- orthorhombic thallium barium yttrium sulfide (TlBa₂YS₅) in Cmc2₁: r2SCAN+rVV10 dNN(Tl–S) 2.45 angstrom, dNN(Y–S) 2.65 angstrom, dNN(Ba–S) 3.13 angstrom
- Sr2Zn4Ga3Sn in P-4m2: r2SCAN dNN(Zn–Ga) 2.50 angstrom, dNN(Zn–Sn) 2.72 angstrom, dNN(Sr–Zn) 3.34 angstrom
- cubic potassium sodium silver fluoride (K₂NaAgF₆) in Fm-3m: r2SCAN dNN(Ag–F) 2.06 angstrom, dNN(Na–F) 2.19 angstrom, dNN(K–F) 3.00 angstrom
- orthorhombic rubidium zinc telluride (Rb₂ZnTe₂) in Ibam: r2SCAN+rVV10 dNN(Zn–Te) 2.70 angstrom, dNN(Rb–Zn) 3.61 angstrom
- cubic barium copper tantalum oxide (Ba₂CuTaO₆) in Fm-3m: r2SCAN dNN(Ta–O) 1.99 angstrom, dNN(Cu–O) 2.04 angstrom, dNN(Ba–O) 2.85 angstrom
- orthorhombic lanthanum rhodium germanide (La₂Rh₅Ge₄) in Fmmm: r2SCAN dNN(Rh–Ge) 2.43 angstrom, dNN(La–Ge) 3.27 angstrom
- tetragonal intermetallic Nb₂V in I4/mmm: r2SCAN dNN(Nb–V) 2.77 angstrom
- hexagonal titanium copper silicide (Ti₃Cu₄Si₂) in P-62m: r2SCAN dNN(Cu–Si) 2.32 angstrom, dNN(Cu–Cu) 2.43 angstrom, dNN(Ti–Cu) 2.53 angstrom
- tetragonal intermetallic Zr₄PdAu in P4/mmm: r2SCAN dNN(Zr–Pd) 2.90 angstrom, dNN(Zr–Au) 2.99 angstrom
- tetragonal Cs₂MnCl₂F₂ in I4/mmm: r2SCAN+U+rVV10 dNN(Mn–F) 2.32 angstrom, dNN(Mn–Cl) 2.47 angstrom, dNN(Cs–F) 3.09 angstrom
- monoclinic cobalt chromium oxide (Co₅Cr₃O₁₆) in Cm: r2SCAN+U dNN(Cr–O) 1.78 angstrom, dNN(Co–O) 1.84 angstrom
- monoclinic lithium lanthanum protactinium telluride (Li₂LaPaTe₄) in P2/m: r2SCAN+rVV10 dNN(Li–Te) 3.02 angstrom, dNN(Pa–Te) 3.13 angstrom, dNN(La–Te) 3.20 angstrom
- orthorhombic NbIBrCl₂ in Immm: r2SCAN+rVV10 dNN(Nb–Cl) 2.32 angstrom, dNN(Nb–Br) 2.57 angstrom, dNN(Nb–I) 2.90 angstrom
- Pd8Ga2Ge in Immm: r2SCAN dNN(Pd–Ga) 2.54 angstrom, dNN(Pd–Ge) 2.58 angstrom
- tetragonal intermetallic MgZr₂Al in P4/mmm: r2SCAN dNN(Zr–Al) 2.94 angstrom, dNN(Mg–Mg) 3.02 angstrom
- tetragonal beryllium gallium sulfide (BeGa₂S₄) in I-4: r2SCAN dNN(Be–S) 2.13 angstrom, dNN(Ga–S) 2.28 angstrom